Q: What does r2SCAN give for Zr₂GaO (space group P6₃/mmc)?
A: The ρ is 7.05 g cm⁻³, the cohesive energy is 5.82 eV/atom and the total DOS at the Fermi energy is 0.612 per eV per atom.

Q: What does r2SCAN give for ZrTe (space group P4/nmm)?
A: The ρ is 6.90 g cm⁻³, the ΔE vs. competing phases is 39 meV atom⁻¹, the cohesive energy is 4.98 eV/atom and the total DOS at the Fermi energy is 0.38 per eV per atom.

Q: What does r2SCAN give for Zr5FeSb3 (space group P63/mcm)?
A: The ρ is 7.76 g cm⁻³, the ΔE vs. competing phases is 19 meV atom⁻¹, the cohesive energy is 5.22 eV/atom and the total DOS at the Fermi energy is 0.56 per eV per atom.

Task: estimate the r2SCAN result for Y₇RhPd₄₀Sn₈ (space group I4/mmm).
Answer: ρ 9.88 g cm⁻³, ΔE vs. competing phases 56 meV atom⁻¹, cohesive energy 4.65 eV/atom and total DOS at the Fermi energy 0.24 per eV per atom

Task: estimate the r2SCAN result for Ce₁₁Ni₄In₉ (space group Cmmm).
Answer: ρ 7.54 g cm⁻³, ΔE vs. competing phases 4 meV atom⁻¹, cohesive energy 4.01 eV/atom and total DOS at the Fermi energy 1.09 per eV per atom

Task: estimate the r2SCAN+rVV10 result for AgZnInSe3 (space group Cm).
Answer: ρ 5.64 g cm⁻³, ΔE vs. competing phases 18 meV atom⁻¹ and cohesive energy 3.19 eV/atom

Q: What does r2SCAN give for SrNiGe3 (space group I4mm)?
A: The ρ is 6.37 g cm⁻³, the ΔE vs. competing phases is -14 meV atom⁻¹, the cohesive energy is 4.08 eV/atom and the total DOS at the Fermi energy is 0.34 per eV per atom.

Q: What does r2SCAN+rVV10 give for 1T-ZrSe₂?
A: The ρ is 5.38 g cm⁻³, the ΔE vs. competing phases is -127 meV atom⁻¹ and the cohesive energy is 5.36 eV/atom.
As measured, ZrSe2 (P-3m1) has a density of 5.48 g/cm³ (hexagonal) and a cohesive energy of 5.09 eV per atom (heats of formation).

Task: estimate the r2SCAN+rVV10 result for C₂₂F₁₄ (space group C2/m).
Answer: ρ 2.07 g cm⁻³, ΔE vs. competing phases 410 meV atom⁻¹ and cohesive energy 5.64 eV/atom

Q: What does r2SCAN+rVV10 give for Zr₅Ga₃ (space group P6₃/mcm)?
A: The ρ is 6.82 g cm⁻³, the ΔE vs. competing phases is 12 meV atom⁻¹, the cohesive energy is 5.47 eV/atom and the total DOS at the Fermi energy is 0.64 per eV per atom.

Task: estimate the r2SCAN+rVV10 result for Ti8ON3 (space group C2/m).
Answer: ρ 5.00 g cm⁻³, ΔE vs. competing phases 20 meV atom⁻¹, cohesive energy 6.33 eV/atom and total DOS at the Fermi energy 0.86 per eV per atom

Q: What does PBEsol give for Ti₂VMo₂ (space group R3̄m)?
A: The ρ is 7.51 g cm⁻³, the ΔE vs. competing phases is 34 meV atom⁻¹ and the total DOS at the Fermi energy is 1.35 per eV per atom.